[r2SCAN] Mo2Co3Si (P6_3/mmc, hexagonal) (remark: the magnetic order is undecided): net moment = 0.1 μB/atom
[r2SCAN] KZnVO4 (Cc, monoclinic): net moment = 0.0 μB/atom
[r2SCAN+rVV10] Na4SnSe4 (P-43m, cubic): net moment = 0.0 μB/atom
[r2SCAN+U] CoAlF6 (P-1, triclinic): net moment = 0.0 μB/atom